At the PBEsol interface line-up with HSE06 oxide band edges level, TaC on 2.1 nm HfO2 and 0.5 nm SiO2, oxygen plane with 3 N, contact plane with 3 Ru shows an effective work function of 4.47 eV.

At the PBEsol interface line-up with HSE06 oxide band edges level, the SiO₂(0.5 nm)/HfO₂(2.1 nm)/TiN heterostructure having 1 Al and 2 Zr in its capping plane, 3 atom(s) missing from its oxygen plane, 4 missing from its contact plane and 1 C incorporated in its second plane shows an effective work function of 4.81 eV.